Computed values

According to r²SCAN ΔSCF, an In atom (with a share of the trapped electrons; neighbours O at 2.02, 2.21 and 2.32 Å; nearest metal Zn at 2.43 Å; 2.98 Å from the defect) at an O vacancy holding one H (charge -1; as H on metal; the missing O was bonded to 3 In and 1 Ga; nearest metals Ga at 1.9 Å, In at 2.6 Å, In at 2.7 Å, In at 3.1 Å and Ga at 3.2 Å) in amorphous InGaZnO₄ with a low mass density of 5.53 g cm⁻³ (remark: not checked against measurements; a learned potential made the glass; metals trap two of the electrons, and in HSE06 such forms are almost never as stable as charge +1; includes a lasting rearrangement of the glass; without the cell's charged background, about 0.2 eV higher per unit of positive charge) has a core-level In 3d binding-energy shift (relative to its element's mean in the defect-free film) of -0.30 eV.
According to LAK ΔSCF on r²SCAN geometries, the metal atom (of those within 4 Å) whose 1s level changes most at an O vacancy (charge +2) in amorphous oxide with a metal composition of In:Ga:Zn = 5:1:6 (remark: not checked against measurements; a learned potential made the glass; without the cell's charged background, about 0.2 eV higher per unit of positive charge; some sites aren't minima in HSE06; some sites include a lasting rearrangement of the glass) has a core-level In 3d binding-energy shift (relative to its element's mean in the defect-free film, mean over 8 sites where that is In) of 0.32 eV, a core-level In 3d binding-energy shift (relative to its element's mean in the defect-free film, lowest of 8 sites where that is In) of -0.01 eV, a core-level In 3d binding-energy shift (relative to its element's mean in the defect-free film, highest of 8 sites where that is In) of 0.52 eV, a core-level In 3d binding-energy shift (relative to its element's mean in the defect-free film, mean over the 4 sites where it's bonded to 4 O) of 0.36 eV and a core-level In 3d binding-energy shift (relative to its element's mean in the defect-free film, mean over the 3 sites where it's bonded to 5 O) of 0.31 eV.
According to HSE06 ΔSCF on r²SCAN geometries, an In atom (with a share of the trapped electrons; neighbours O at 2.10, 2.20, 2.23 and 2.45 Å; nearest metal In at 2.93 Å; 1.74 Å from the defect) at an O vacancy holding one H (charge -1; as H on metal; the missing O was bonded to 3 In; nearest metals In at 1.7 Å, In at 1.9 Å, In at 2.4 Å, Ga at 3.4 Å and In at 3.4 Å) in amorphous In-Ga mixed oxide with a molar In-to-Ga ratio of 1:1 (remark: not checked against measurements; a learned potential made the glass; metals trap two of the electrons, and in HSE06 such forms are almost never as stable as charge +1; without the cell's charged background, about 0.2 eV higher per unit of positive charge) has a core-level In 3d binding-energy shift (relative to its element's mean in the defect-free film) of -0.24 eV.
At the HSE06 ΔSCF on r²SCAN geometries level, an In atom (with a share of the trapped electrons; neighbours O at 2.11, 2.13 and 2.17 Å; nearest metal Zn at 2.63 Å; 1.23 Å from the defect) at an O vacancy (charge 0; the missing O was bonded to 1 In and 2 Zn; nearest metals In at 1.2 Å, Zn at 2.3 Å, Zn at 2.4 Å, In at 3.0 Å and Zn at 3.1 Å) in amorphous oxide with a metal composition of In:Ga:Zn = 2:1:3 (remark: not checked against measurements; a learned potential made the glass; includes a lasting rearrangement of the glass) shows a core-level In 3d binding-energy shift (relative to its element's mean in the defect-free film) of 0.01 eV.
According to r²SCAN ΔSCF, an In atom (neighbours O at 2.06, 2.12, 2.21, 2.24, 2.24 and 2.63 Å; nearest metal In at 3.23 Å; 2.68 Å from the defect) at interstitial H (charge +1; as a hydroxyl; nearest metals In at 2.7 Å, In at 2.7 Å, In at 2.8 Å, In at 2.8 Å and In at 2.9 Å) in amorphous oxide with a metal composition of In:Ga:Zn = 10:1:1 (remark: not checked against measurements; a learned potential made the glass; without the cell's charged background, about 0.2 eV higher per unit of positive charge) has a core-level In 3d binding-energy shift (relative to its element's mean in the defect-free film) of 0.37 eV.
At the HSE06 ΔSCF on r²SCAN geometries level, an In atom (with a share of the trapped electrons; neighbours O at 2.05, 2.14, 2.15 and 2.37 Å; nearest metal In at 2.82 Å; 5.1 Å from the defect) at interstitial H (charge -1; as a hydroxyl; nearest metals Zn at 2.3 Å, In at 2.4 Å, In at 2.7 Å, In at 2.8 Å and In at 3.0 Å) in amorphous oxide with a metal composition of In:Ga:Zn = 3:1:2 (remark: not checked against measurements; a learned potential made the glass; metals trap two of the electrons, and in HSE06 such forms are almost never as stable as charge +1; includes a lasting rearrangement of the glass; without the cell's charged background, about 0.2 eV higher per unit of positive charge) shows a core-level In 3d binding-energy shift (relative to its element's mean in the defect-free film) of -0.35 eV.
At the HSE06 ΔSCF on r²SCAN geometries level, an In atom (neighbours O at 2.12, 2.15, 2.16, 2.21 and 2.31 Å; H at 1.88 Å; nearest metal In at 3.02 Å; 1.88 Å from the defect) at an O vacancy holding two H (charge 0; as two H on metals; the missing O was bonded to 3 In and 1 Zn; nearest metals In at 1.9 Å, In at 2.5 Å, In at 2.5 Å, Zn at 2.6 Å and In at 3.6 Å) in amorphous oxide with a metal composition of In:Ga:Zn = 5:1:3 (remark: not checked against measurements; a learned potential made the glass) shows a core-level In 3d binding-energy shift (relative to its element's mean in the defect-free film) of -0.64 eV.
At the LAK ΔSCF on r²SCAN geometries level, an In atom (with a share of the trapped electrons; neighbours O at 2.13, 2.17 and 2.24 Å; nearest metal Zn at 2.61 Å; 1.51 Å from the defect) at an O vacancy (charge 0; the missing O was bonded to 1 In, 1 Ga and 2 Zn; nearest metals In at 1.5 Å, Zn at 2.2 Å, Zn at 2.3 Å, Ga at 2.7 Å and Zn at 3.5 Å) in amorphous oxide with a metal composition of In:Ga:Zn = 1:1:2 (remark: not checked against measurements; a learned potential made the glass) shows a core-level In 3d binding-energy shift (relative to its element's mean in the defect-free film) of -0.17 eV.
According to r²SCAN ΔSCF, the point defect B_In in cubic indium phosphide in F4̄3m (charge 0, atom: In with 4 P at 2.55 to 2.62 Å, 4.0 Å from the defect) (remark: such values missed their lab check, which had only other elements; one k-point can split like atoms by about 0.3 eV) has a core-level In 3d binding-energy shift (relative to the perfect crystal) of 0.03 eV, an initial-state part of the In 3d shift (relative to the perfect crystal) of 0.04 eV and a final-state (screening) part of the In 3d shift (relative to the perfect crystal) of -0.01 eV.
At the LAK ΔSCF on r²SCAN geometries level, an In atom (with a share of the trapped electrons; neighbours O at 2.20, 2.21, 2.33, 2.37 and 2.39 Å; nearest metal In at 3.18 Å; 2.86 Å from the defect) at interstitial H (charge -1; as a hydroxyl; nearest metals Zn at 2.5 Å, In at 2.7 Å, In at 2.7 Å, In at 2.9 Å and Ga at 3.1 Å) in amorphous oxide with a metal composition of In:Ga:Zn = 4:2:3 (remark: not checked against measurements; a learned potential made the glass; it may ionize in a larger cell; metals trap two of the electrons, and in HSE06 such forms are almost never as stable as charge +1; without the cell's charged background, about 0.2 eV higher per unit of positive charge) shows a core-level In 3d binding-energy shift (relative to its element's mean in the defect-free film) of -0.14 eV.
According to HSE06 ΔSCF, an In atom (bonded to 7 O at 2.20 to 2.40 Å; 4.6 Å into the amorphous In2O3 from the interface) in a stack of amorphous In₂O₃ with an amorphous HfO₂ overlayer (remark: atoms' shifts narrowly missed their lab check; one small model of the interface) has a core-level In 3d binding-energy shift (relative to the mean line inside the amorphous In2O3) of -0.01 eV.
At the PBEsol ΔSCF on HSE06 geometries level, an In atom (bonded to 5 O at 2.01 to 2.30 Å; 6.2 Å into the amorphous In3GaZn2O8 from the interface) in a stack of amorphous In₃GaZn₂O₈ with an amorphous Al₂O₃ overlayer (remark: atoms' shifts narrowly missed their lab check; one small model of the interface) shows a core-level In 3d binding-energy shift (relative to the mean line inside the amorphous In3GaZn2O8) of 0.19 eV, an initial-state part of the In 3d shift (relative to the mean line inside the amorphous In3GaZn2O8) of 0.22 eV and a final-state (screening) part of the In 3d shift (relative to the mean line inside the amorphous In3GaZn2O8) of -0.03 eV.